## Ba4La3F17 (P1), Ba antisite on the La site (BaLa), Wyckoff position 1a (0.34, 0.21, 0.91)
r2SCAN with HSE06 band edges results
remark: further charges may be stable
zero-phonon line for electron capture in charge state 0: 5.89 eV
reorganization energy for electron capture by the q = 0 defect: 2.55 eV
average phonon energy ⟨ħω⟩ for electron trapping at a defect of charge 0: 49 meV
Huang–Rhys factor (lower bound) for electron capture in the 0 charge state: 52.1
classical barrier height Eb for radiationless electron capture at defect charge 0: 1.10 eV
luminescence peak if a centre of charge 0 captures an electron radiatively: 3.34 eV

## Ca4SiN4 (P2_1/c), Al atom occupying a Si lattice site (AlSi)
r2SCAN with HSE06 band edges results
remark: further charges may be stable
zero-phonon line for electron capture in charge state 0: 1.74 eV
reorganization energy for electron capture by the q = 0 defect: 0.62 eV
average phonon energy ⟨ħω⟩ for electron trapping at a defect of charge 0: 59 meV
Huang–Rhys factor (lower bound) for electron capture in the 0 charge state: 10.5
classical barrier height Eb for radiationless electron capture at defect charge 0: 0.50 eV
luminescence peak if a centre of charge 0 captures an electron radiatively: 1.12 eV

## Cd2ZnSe2S (Cmc2_1), Fe atom occupying a Zn lattice site (FeZn)
r2SCAN+rVV10 with HSE06 band edges results
zero-phonon line for electron capture in charge state +1: 1.09 eV
reorganization energy for electron capture by the q = +1 defect: 0.22 eV
average phonon energy ⟨ħω⟩ for electron trapping at a defect of charge +1: 28 meV
Huang–Rhys factor (lower bound) for electron capture in the +1 charge state: 7.9
classical barrier height Eb for radiationless electron capture at defect charge +1: 0.86 eV
luminescence peak if a centre of charge +1 captures an electron radiatively: 0.87 eV

## CdSnF6 (R-3), Cd vacancy
r2SCAN with HSE06 band edges results
remark: further charges may be stable
zero-phonon line for electron capture in charge state -1: 2.69 eV
reorganization energy for electron capture by the q = -1 defect: 2.07 eV
average phonon energy ⟨ħω⟩ for electron trapping at a defect of charge -1: 39 meV
Huang–Rhys factor (lower bound) for electron capture in the -1 charge state: 52.4
classical barrier height Eb for radiationless electron capture at defect charge -1: 0.05 eV